{"compound": "oxygen vacancy near the Si2N2O/Si(001) interface", "system": "4.0 Å into the amorphous Si2N2O from interface 1, at a site bonded to 2 Si", "method": "HISS", "remark": "one site in one model; a metastable level in HSE06; the same calculation in HSE06 missed its lab check", "energy of the +2/+1 charge transition level above the valence-band maximum of silicon [eV]": 0.43}
{"compound": "NH adsorbed on the η2-phase CuAl (001) surface, Al/Cu-terminated, in the b < c < a cell setting", "system": "1.23 nm² cell", "method": "RPBE//rev-vdW-DF2", "remark": "not checked against measurements; the surface itself rearranges", "ΔEf per adsorbate at 8.1 nm^-2 vs. NH3(g) and H2(g), mean [eV]": -0.25, "ΔEf per adsorbate at 9.7 nm^-2 vs. NH3(g) and H2(g), mean [eV]": -0.21}
{"compound": "tetragonal GeO2", "system": "substitutional mercury impurity at the germanium site, charge -2, atom: Ge with 6 O at 1.80 to 1.94 Å, 2.9 Å from the defect", "method": "PBEsol ΔSCF on r2SCAN geometries", "remark": "such values missed their lab check", "Ge 2p core-electron binding energy shift (ΔCEBE) relative to the pristine lattice [eV]": -0.92}
{"compound": "NH2 on fluorinated α-Al2O3(0001) (5.1 terminal and 5.1 bridging F per nm²)", "system": "coverage 0.73 per nm², intact", "method": "ωB97M-V//r2SCAN+rVV10", "remark": "not checked against measurements", "adsorption energy, defined as E(adsorbate/surface) − E(surface) − E(free adsorbate) [eV]": -1.41}